Within DFT-PBEsol, substitutional Cu on the Co site (4-fold site) in Co<sub>5</sub>O<sub>8</sub> [F-43m] (1 in 10) is found to have a substitution energy E<sub>sub</sub> of 0.62 eV.
Substitutional C on the N site in Ge<sub>3</sub>N<sub>4</sub> [I-43d] (1 in 16) was studied in PBE+D3, where its substitution energy E<sub>sub</sub> equals 2.22 eV.
Substitutional P on the C site in alpha-CTa<sub>2</sub> [P-3m1] (1 in 9) was studied in DFT-PBE (remark: doubtful: it includes the strain energy of another functional's geometry), where its substitution energy E<sub>sub</sub> equals 1.79 eV.
Within MACE-MPA-0 (machine-learned potential), substitutional Sb on the Si site (site 2 of 2) in GeO<sub>8</sub>Si<sub>3</sub> [P-4] (1 in 6) is found to have a substitution energy E<sub>sub</sub> of 5.81 eV.
Substitutional Al on the Sn site (site 1 of 2) in MoS<sub>8</sub>Sn<sub>2</sub>W [Pmm2] (1 in 4) was studied in rVV10, where its substitution energy E<sub>sub</sub> equals -1.19 eV.
Substitutional Li on the Mg site in dolomite-type C<sub>2</sub>CdMgO<sub>6</sub> [R-3] (1 in 4) was studied in DFT-r2SCAN, where its substitution energy E<sub>sub</sub> equals 3.95 eV.
Substitutional Sb on the Ge site (next to 1 Mo, 5 Si and 4 W) in Ge<sub>2</sub>MoSi<sub>4</sub>W<sub>2</sub> [Cm] (1 in 6) was studied in WC (remark: doubtful: it includes the strain energy of another functional's geometry), where its substitution energy E<sub>sub</sub> equals 1.77 eV.
Substitutional S on the Se site (7-fold site) in Na<sub>6</sub>Se<sub>4</sub>Zn [P6<sub>3</sub>mc] (1 in 16) was studied in SevenNet-l3i5 (machine-learned potential), where its substitution energy E<sub>sub</sub> equals -0.05 eV.
Within PBE+D3(BJ), substitutional Pb on the Sb site (3-fold site) in I<sub>2</sub>SSb<sub>2</sub>Se [P2<sub>1</sub>/m] (1 in 8) is found to have a substitution energy E<sub>sub</sub> of 0.18 eV.
Within MACE-MPA-0 (machine-learned potential), substitutional Ta on the Nb site (site 2 of 2) in MoNb<sub>2</sub>S<sub>8</sub>W [Pmm2] (1 in 4) (remark: doubtful: it includes the strain energy of another functional's geometry) is found to have a substitution energy E<sub>sub</sub> of -0.17 eV.
Substitutional Mn on the Cr site in CrN<sub>2</sub>Ti [P4/mmm] (1 in 8) was studied in DFT-PBEsol, where its substitution energy E<sub>sub</sub> equals 0.31 eV.
Within PBE+D3(BJ), Sc substituting for Mo (next to 6 Se) in Mo2SSe3 [P3m1] (1 in 8) is found to have a substitution energy E<sub>sub</sub> of 0.34 eV.
N substituting for O (site 3 of 4) in SrCaIr3O8 [R3m] (1 in 16) was studied in SevenNet-l3i5 (machine-learned potential), where its substitution energy E<sub>sub</sub> equals 2.97 eV.
Within DFT (LDA), Sb substituting for Ge (site 1 of 2) in ScGe2NbO8 [I-4] (1 in 4) (remark: doubtful: it includes the strain energy of another functional's geometry) is found to have a substitution energy E<sub>sub</sub> of 2.12 eV.
Substitutional Ga on the Sn site in Au<sub>5</sub>Sn [R32] (1 in 4) was studied in DFT-PBEsol (remark: doubtful), where its substitution energy E<sub>sub</sub> equals 0.04 eV.
Within PBE+D3(BJ), substitutional S on the Br site in BrClCs<sub>2</sub> [P4/mmm] (under +1.2% of biaxial strain in the (001) plane, 1 in 8) (remark: doubtful: it includes the strain energy of another functional's geometry) is found to have a substitution energy E<sub>sub</sub> of 3.16 eV.
Within r2SCAN+D3(BJ), substitutional Au on the Mg site in Cl<sub>4</sub>MgZn [P-4m2] (1 in 4) is found to have a substitution energy E<sub>sub</sub> of 5.98 eV.
Within PET-OMAD-S (machine-learned potential), P substituting for Si (next to 3 Ge and 1 Si) in GeSi3 [R3m] (under +1.5% of biaxial strain in the (0001) plane ({111} on the underlying cubic axes), 1 in 21) is found to have a substitution energy E<sub>sub</sub> of 0.28 eV.
Substitutional Cl on the C site in CW<sub>2</sub> [Pbcn] (1 in 8) was studied in DFT-r2SCAN (remark: doubtful: it includes the strain energy of another functional's geometry), where its substitution energy E<sub>sub</sub> equals 5.54 eV.
Within DFT (LDA), Sb substituting for Si (site 2 of 5) in SiC [P3m1] (1 in 20) (remark: doubtful: it includes the strain energy of another functional's geometry) is found to have a substitution energy E<sub>sub</sub> of 4.98 eV.
Within DFT (LDA), substitutional Zn on the Al site in AlCGaO [P3m1] (1 in 9) (remark: doubtful: it includes the strain energy of another functional's geometry) is found to have a substitution energy E<sub>sub</sub> of 0.53 eV.
Substitutional Sc on the Y site in As<sub>4</sub>La<sub>3</sub>Y [I4/mmm] (1 in 4) was studied in DFT (LDA), where its substitution energy E<sub>sub</sub> equals 0.90 eV.
Substitutional P on the S site in Ge<sub>2</sub>SSe<sub>2</sub>Sn [P3m1] (1 in 4) was studied in PET-MAD-S 1.6 (machine-learned potential) (remark: doubtful: it relaxed to a cell whose proportions differ from the given one's by over 8%), where its substitution energy E<sub>sub</sub> equals 0.97 eV.
Substitutional Hf on the Nb site in AlB2-type B<sub>2</sub>Nb (under +1.2% of biaxial strain in the (0001) plane, 1 in 8) was studied in rev-vdW-DF2 (remark: doubtful: it includes the strain energy of another functional's geometry), where its substitution energy E<sub>sub</sub> equals -1.18 eV.